According to r²SCAN, Mn5Rh in P-62m (remark: doubtful) has a softest optical mode frequency at q = 0 (negative if unstable) of 121.8 cm^-1. At the LDA level, cubic NaLiAgBi in F-43m shows a softest optical mode frequency at q = 0 (negative if unstable) of 94.27 cm^-1. According to PBEsol, orthorhombic ordered In0.5Ga0.5As in Pmm2 has a softest optical mode frequency at q = 0 (negative if unstable) of 28.44 cm^-1. At the r²SCAN+D3(BJ)-ATM level, orthorhombic InGaO3 in Pcca shows a softest optical mode frequency at q = 0 (negative if unstable) of 74.44 cm^-1, a one-third of the trace of the high-frequency dielectric tensor of 4.183 and a zero-frequency electronic refractive index (directional average) of 2.045. According to PET-OMAD-S (machine-learned potential), tetragonal CaRu2Al3 in P4/mmm has a softest optical mode frequency at q = 0 (negative if unstable) of 104.0 cm^-1. At the PBEsol level, pyrite-type SiO2 in Pa-3 (at 3 GPa) shows a softest optical mode frequency at q = 0 (negative if unstable) of 323.0 cm^-1, a one-third of the trace of the high-frequency dielectric tensor of 4.040, a zero-frequency electronic refractive index (directional average) of 2.010 and a birefringence (ne − no) of 0.000. Experimentally, SiO2 (amorphous) at ambient pressure has an electronic permittivity of 2.13 (293 K, square of refractive index). Experimentally, SiO2 (amorphous, vitreous silica) at ambient pressure has a refractive index of 1.45. Experimentally, SiO2 (quartz (amethyst), P3121) at ambient pressure has a size of the birefringence of 0.009 (single crystal). According to PBEsol, hexagonal Ti2VMoN4 in P-6m2 has a softest optical mode frequency at q = 0 (negative if unstable) of 156.2 cm^-1, a basal-plane ρe-ph at room temperature of 33.16 uOhm cm, a phonon-limited electrical resistivity ρc at room temperature of 296.1 uOhm cm, a λ of 0.726 and an electronic mean free path at room temperature of 2.695 nm. According to HSE06, monoclinic InAl3SbAs3 in Pm has a softest optical mode frequency at q = 0 (negative if unstable) of 51.65 cm^-1.